At the r2SCAN+SOC level, tetragonal WSi2 shows a density of states within about 0.2 eV of the Fermi level of 0.070 states/eV per atom.
At the GGA-PBEsol level, the (010) NbWMo surface (Fmm2) (d_slab = 4.5 Å) shows a density of states within about 0.2 eV of the Fermi level of 1.046 states/eV per atom.
According to r²SCAN, the (11-20) TiW2CN2 surface (P-6m2) (d_slab = 4.3 Å) has a density of states within about 0.2 eV of the Fermi level of 0.684 states/eV per atom.
According to revPBE, Fe2CoPd (P4/mmm) has a density of states within about 0.2 eV of the Fermi level of 0.654 states/eV per atom, a mean Fermi velocity of 3.623 10⁵ m/s, a spin polarisation near the Fermi level of -58.66 % and a largest spin moment on one atom of 2.851 μB.
According to PBE+D4, LaCu2In (Fm-3m) has a density of states within about 0.2 eV of the Fermi level of 0.388 states/eV per atom and a mean Fermi velocity of 5.394 10⁵ m/s.
At the GGA-PBEsol level, CoTi (Pm-3m) shows a density of states within about 0.2 eV of the Fermi level of 1.172 states/eV per atom and a mean Fermi velocity of 3.252 10⁵ m/s.
At the GGA-PBE level, the (111) Cu surface (d_slab = 10.3 Å) shows a density of states within about 0.2 eV of the Fermi level of 0.316 states/eV per atom.
According to LDA, the (110) surface of Fe2CoNi (Pmmm) (8.1 Å film) has a density of states within about 0.2 eV of the Fermi level of 1.161 states/eV per atom, a spin polarisation near the Fermi level of -49.05 % and a largest spin moment on one atom of 2.712 μB.
According to GGA-PBEsol, the (100) PdPtSn8 surface (C222) (d_slab = 6.4 Å) has a density of states within about 0.2 eV of the Fermi level of 0.326 states/eV per atom.
According to PBE+D3(BJ), a sheet of WMo3Se2Te6 (Pm) (1 ML) has a density of states within about 0.2 eV of the Fermi level of 0.260 states/eV per atom.
At the GGA-PBEsol level, the (001) alpha-MoSi2 surface (I4/mmm) (d_slab = 3.9 Å) shows a density of states within about 0.2 eV of the Fermi level of 1.135 states/eV per atom.
At the r2SCAN+SOC level, the (010) ThWB4 surface (Cmmm) (d_slab = 14.4 Å) shows a density of states within about 0.2 eV of the Fermi level of 0.316 states/eV per atom.
According to LDA, the (110) surface of NiCuAl2 (P4/mmm) (6.2 Å film) (remark: doubtful) has a density of states within about 0.2 eV of the Fermi level of 0.390 states/eV per atom.
At the LDA level, the (110) rock-salt ThS surface (d_slab = 4.0 Å) (remark: doubtful) shows a density of states within about 0.2 eV of the Fermi level of 1.258 states/eV per atom.
At the r²SCAN level, the (010) surface of Pt2GeSi (Pmc21) (18.0 Å film) (remark: doubtful) shows a density of states within about 0.2 eV of the Fermi level of 0.348 states/eV per atom.
According to GGA-PBEsol, the (001) WMo2Si6 surface (Immm) (d_slab = 4.8 Å) has a density of states within about 0.2 eV of the Fermi level of 0.813 states/eV per atom.
At the RPBE level, the (100) FeNiB2 surface (Pmn2_1) (d_slab = 7.7 Å) (remark: doubtful) shows a density of states within about 0.2 eV of the Fermi level of 0.464 states/eV per atom.
According to WC, SnSiGe2 (R3m) (remark: doubtful) has a density of states within about 0.2 eV of the Fermi level of 0.042 states/eV per atom.
According to GGA-PBEsol, the (0001) Ag3Cd surface (P6_3/mmc) (d_slab = 4.7 Å) has a density of states within about 0.2 eV of the Fermi level of 0.352 states/eV per atom.
At the WC level, the (10-10) hexagonal PtSn surface (d_slab = 10.7 Å) shows a density of states within about 0.2 eV of the Fermi level of 0.428 states/eV per atom.
At the GGA-PBEsol level, Fe3NiB2 (Fmm2) shows a density of states within about 0.2 eV of the Fermi level of 0.754 states/eV per atom, a spin polarisation near the Fermi level of -19.54 % and a largest spin moment on one atom of 1.974 μB.
At the r²SCAN level, the (100) surface of D022 VNi3 (I4/mmm) (7.0 Å film) shows a density of states within about 0.2 eV of the Fermi level of 1.158 states/eV per atom.
According to LDA, the (100) CoNiCu surface (C2/m) (d_slab = 18.3 Å) has a density of states within about 0.2 eV of the Fermi level of 1.111 states/eV per atom, a spin polarisation near the Fermi level of -65.98 % and a largest spin moment on one atom of 1.634 μB.
At the LDA level, the (100) epsilon-Au3In surface (d_slab = 9.4 Å) shows a density of states within about 0.2 eV of the Fermi level of 0.371 states/eV per atom.